Within PBEsol+DMFT, Co₃Ni₅ (space group I-4m2) is found to have a max. long-lived d moment (PM state) of 1.163 Bohr magnetons, an instantaneous d-shell moment (maximum over sites) of 1.714 Bohr magnetons and a quasiparticle mass renormalization of 2.537.

Within r2SCAN+rVV10, Pb₂RuBiO₆ (space group Fm-3m) is found to have a maximum site-projected spin moment of 2.084 Bohr magnetons.

Within HSEsol, tetragonal TiIr (-0.8% uniaxial strain along [110]) is found to have a density of electronic states g(E) within roughly 0.2 eV on either side of the Fermi level of 0.586 states/eV per atom, an average vF of 5.866 10⁵ m/s, an elastic strain energy of 0.656 meV per atom and a uniaxial stress (+ tensile, − compressive) of -1.700 GPa.

Within r2SCAN meta-GGA, SmPt₂Zn₂ (space group P4/mmm) (+0.8% biaxial strain in the (110) plane) is found to have a density of electronic states g(E) within roughly 0.2 eV on either side of the Fermi level of 0.872 states/eV per atom, a spin polarisation near the Fermi level of 59.80 % and an average in-plane stress (tensile positive) of 0.986 GPa.

Within r2SCAN meta-GGA, Pd6NiAu (space group P4/mmm) (spins ferromagnetic) is found to have an enthalpy of formation of 0.0 eV/atom.

Mo₄TaN₄ (space group I4/m) was studied in r2SCAN meta-GGA, where its enthalpy of formation equals -0.5 eV/atom.

Within r2SCAN+rVV10, BaO (barium monoxide) (space group P6₃mc) is found to have a cell volume per atom of 24 A^3/atom.

LiPAsN (space group I2₁2₁2₁) was studied in r2SCAN meta-GGA, where its harmonic mean of the directional hole effective masses equals 0.346 m0.